Calculations on CuBaPS4 (I-4) ((001)-plane biaxial strain: +4.5%) with DFT-HSE06 yield a theoretical E_gap of 3.42 eV.